An O atom (neighbours Ga at 1.89 Å (which has 4 O), In at 2.03 Å (4 O), Zn at 2.09 Å (4 O); 2.01 Å from the defect) at an O vacancy (charge 0; the missing O was bonded to 1 In, 2 Ga and 1 Zn; nearest metals Zn at 1.7 Å, Ga at 1.8 Å, Ga at 1.9 Å, In at 2.5 Å and Zn at 3.7 Å) in InGaZnO₄ in a low-density amorphous state at 5.24 g/cm³ was studied in r²SCAN (remark: not checked against measurements; a learned potential made the glass; with the core hole its sign may differ), where its O 1s binding energy shift in the initial-state approximation, relative to the O mean in the pristine film equals -0.05 eV and its initial-state contribution to the O 1s binding energy shift, referenced to the same atom with no defect present equals 0.76 eV.